Computed values

Calculations on Ru randomly substituted for Hf in hafnium(III) nitride (HfN) (space group Fm-3m) (12.0 per 100 lattice sites, or 24% of the Hf sites) with GGA-PBEsol (remark: not fully relaxed) yield a density ρ of 13.0 g/cm^3 and a (V − V_perfect)/V_perfect at equal number of lattice sites (uncertainty ≥ 0.5 pp) of -1.6 %. With LAK on r2SCAN geometries, we obtain for an O atom (bonded to 4 In; 3.50 Å from the defect) at interstitial H (charge -1; as H on metal; nearest metals Zn at 1.7 Å, In at 1.9 Å, Zn at 2.8 Å, Zn at 3.0 Å and Zn at 3.4 Å) in amorphous In-Zn mixed oxide with a molar In-to-Zn ratio of 2:1 (remark: such values missed their lab check; a learned potential made the glass; usually not the lowest form at this charge; includes a lasting rearrangement of the glass) a nuclear quadrupole coupling constant C_Q of ¹⁷O of -2.45 MHz. Calculations on zirconium-site gold in lead zirconate titanate 50/50 (Pb2ZrTiO6) (space group R3m) (in the growth that favours it most, with chemical potentials relative to the elements of 0 eV for Au and -9.04 eV for Zr) with r2SCAN with HSE06 band edges + a polaron self-interaction correction (remark: not checked against measurements) yield an energy of formation for net charge -2 with the electron chemical potential at the VBM of 5.41 eV. Calculations on an In atom (bonded to 5 O; 3.84 Å from the defect) at interstitial H (charge -1; as H on metal; nearest metals In at 1.7 Å, In at 2.2 Å, In at 2.6 Å, In at 2.8 Å and In at 2.9 Å) in glassy In2O3 with HSE06 on r2SCAN geometries (remark: such values missed their lab check, which had only other elements; a learned potential made the glass; usually not the lowest form at this charge) yield a ¹¹⁵In nuclear quadrupole coupling constant (C_Q) of 274 MHz. With ωB97M-V/SMD//B3LYP-D4, we obtain for the rupture of the Ga–O linkage of Ga(OH)2(H2O)–OSi(OH)3 (a molecular model of gallium silicate) on reaction with HF in water (3 further explicit waters, etchant at 1 mol/L, a path on which the metal first binds the new group) (remark: this method missed its lab check; includes the metal's uptake of water; the metal may hold too few waters; forms with a further bridge, which can be much lower, were left out) a relative electronic energy of the pre-reactive complex (separated reactants set to zero) of -80.2 kJ mol⁻¹, a ΔE‡_el (separated reactants → TS1, Ga-F bond formation) of -61.5 kJ mol⁻¹, an electronic energy of the first intermediate (bond intact, new non-water ligand on the metal) relative to the separated reactants of -102.4 kJ mol⁻¹, a relative electronic energy of TS2 (H transfer, separated reactants as zero) of -68.5 kJ mol⁻¹, an electronic energy of the second intermediate (bond intact, new non-water ligand on the metal) relative to separated reactants of -78.7 kJ mol⁻¹ and an electronic energy change from the separated reactants to transition state 3 (Ga-O bond dissociation) of -70.1 kJ mol⁻¹. Calculations on one H2 molecule in GeO2 with an amorphous structure with transition-state theory on r2SCAN+rVV10 (remark: not checked against measurements; a learned potential made the glass; uncertain by an order of magnitude or more; a real film may be far more permeable; in some cells one of the path's saddles is unconfirmed, so the barrier may be too low, or the top is approximate, as no saddle converged) yield a median log10 gas permeability over 5 cells (mol·m⁻¹·s⁻¹·Pa⁻¹, dilute limit, 25 °C) of -18.2, a median log10 gas permeability over 5 cells (mol·m⁻¹·s⁻¹·Pa⁻¹, dilute limit, 200 °C) of -16.4 and a median log10 gas permeability over 5 cells (mol·m⁻¹·s⁻¹·Pa⁻¹, dilute limit, 400 °C) of -15.4. Calculations on B diffusion along the Σ5 (001) twist grain boundary in bcc Mo with r²SCAN (remark: this method missed its lab check) yield an activation enthalpy of diffusion in the [310] direction, including any defect formation enthalpy of 1.88 eV, an activation enthalpy of diffusion in the [-130] direction, including any defect formation enthalpy of 1.88 eV, a change in diffusion activation energy from bulk to boundary (direction of lowest activation energy) of 0.59 eV and an activation energy in the easiest direction minus the bulk value, plus the segregation energy of -2.86 eV. With r2SCAN+rVV10, we obtain for the reaction O-TaCl4* + H2O → O-TaCl3(OH)* + HCl (co-reactant's ligand exchange; following O-H* + TaCl5 → O-TaCl4* + HCl; the grafted Ta is bonded to one O of the surface; one surface proton has also moved) on amorphous Ta2O5 with 4.7 OH per nm² (1.27 nm² cell) (remark: one patch of a glass that a learned potential made; the reference surface relaxed to a lower form) a d_Ta–O (newly formed bond, final state) of 1.90 Å. With r²SCAN, we obtain for an O atom (neighbours Zn at 2.02 Å (which has 5 O), In at 2.17 Å (5 O), In at 2.18 Å (5 O), Zn at 2.29 Å (4 O); 2.66 Å from the defect) at an O vacancy (charge 0; the missing O was bonded to 2 In and 2 Zn; nearest metals In at 1.7 Å, In at 2.0 Å, Zn at 2.1 Å, Zn at 2.5 Å and In at 3.6 Å) in amorphous In-Zn mixed oxide with a molar In-to-Zn ratio of 1:1 (remark: such values missed their lab check; a learned potential made the glass) a nuclear quadrupole coupling constant C_Q of ¹⁷O of -2.32 MHz and a quadrupole asymmetry parameter η of 0.35. With HSE06, we obtain for a complex of silicon-site phosphorus and silicon-site tin in α-quartz silicon(IV) oxide (space group P3_221) (charge 0, spin 1/2, about C1 symmetry, nucleus: P with 4 O at 1.49 to 1.55 Å, part of the defect, 3.19 Å from the atom with the most spin) (remark: the isotropic part lacks core polarization) a smallest-magnitude principal value of the ³¹P hyperfine tensor of -3.17 MHz, a median-magnitude eigenvalue of A(³¹P) of -4.28 MHz and a ³¹P A-tensor principal component of greatest magnitude of 5.70 MHz. Calculations on N on O's site next to N on O's site in θ-Al2O3 (space group C2/m) (charge +1, spin 1/2, on the O site with 3 Al at a mean 1.79 Å and the O site with 3 Al at a mean 1.79 Å, about C2h symmetry, nucleus: O with 3 Al at 1.76 to 1.88 Å, 2.96 Å from the atom with the most spin, mean of 4 alike) with HSE06 (remark: this charge is never the stable one) yield a ¹⁷O HFC principal value Aii (lowest in magnitude) of 0.60 MHz, an oxygen-17 hyperfine interaction tensor eigenvalue with the middle absolute value of 0.71 MHz, a largest-magnitude principal value of the ¹⁷O hyperfine tensor of -3.21 MHz and a core-polarization contribution to the ¹⁷O isotropic hyperfine coupling constant of 0.92 MHz. With r2SCAN with HSE06 band edges, we obtain for the tantalum interstitial in Al7BN8 (space group Cm) (an ordered alloy, in the growth that favours it most, with chemical potentials relative to the elements of -0.86 eV for Ta) (remark: a lower state may be missing; an unsure finite-size correction; the host itself is unstable; the chemical potentials are unsure; not checked against measurements) an energy of formation for net charge +5 with the electron chemical potential at the VBM of -4.80 eV. Calculations on an O atom (bonded to 1 In and 3 Zn; 3.50 Å from the defect) at an O vacancy holding two H (charge +2; as one H on metal and a hydroxyl; the missing O was bonded to 1 In and 3 Zn; nearest metals Zn at 1.9 Å, Zn at 2.0 Å, In at 2.2 Å, Zn at 2.2 Å and Zn at 2.8 Å) in amorphous In-Zn mixed oxide with a molar In-to-Zn ratio of 1:2 with HSE06 on r2SCAN geometries (remark: such values missed their lab check; a learned potential made the glass) yield a nuclear quadrupole coupling constant C_Q of ¹⁷O of 1.72 MHz. With LAK on r2SCAN geometries, we obtain for an O atom (bonded to 2 In and 1 Ga; 2.72 Å from the defect) at an O vacancy with one H 3.1 Å away (charge -1; as H on metal; the missing O was bonded to 2 Ga and 1 Zn; the metals nearest to the vacant site are In at 1.8 Å, Zn at 2.1 Å, Ga at 2.7 Å, In at 3.0 Å and Ga at 3.1 Å) in amorphous In-Ga-Zn-O (In:Ga:Zn = 1:1:2) (remark: such values missed their lab check; a learned potential made the glass; it may ionize in a larger cell; metals trap two of the electrons, and in HSE06 such forms are almost never as stable as charge +1) a nuclear quadrupole coupling constant C_Q of ¹⁷O of 4.24 MHz. Calculations on ferroelectric orthorhombic (Pca2_1) Hf0.5Zr0.5O2(001) sandwiched between short-circuited Si-terminated CoSi2(001) electrodes (8 cation planes thick, ordered alloy, fluorite-type CoSi2 strained to fit the film, abrupt single-domain model, polarization counted from cubic fluorite, with 1/2 F added for each outermost cation at its top interface, polarized toward the top interface) with HSE06 band edges on the r2SCAN+rVV10 line-up (remark: this method missed its lab check; the electrode is strained by up to 5.1%) yield an electron barrier Φe at the interface with negative bound polarization charge of 1.96 eV, an n-type Schottky barrier with polarisation pointing towards the interface of 1.94 eV, a hole injection barrier at the electrode from which the polarization points away of 3.79 eV and a Schottky barrier for holes ΦBp (P toward the contact) of 3.80 eV. With GGA-PBEsol, we obtain for HfO2 (orthorhombic, Pca21, polar) with 1.56% of the anions replaced by Se (stress-free, Hf32O63Se cell, uniform polarization reversal through the tetragonal structure) (remark: the same calculation in r2SCAN+rVV10 missed its lab check; the tetragonal structure is no minimum here, so the path may pass by others; real films switch at far lower fields) an ideal coercive field from the steepest point of the switching energy profile, forward of 15.5 MV/cm and an intrinsic coercive field from the maximum slope of the switching path, backward of 15.5 MV/cm.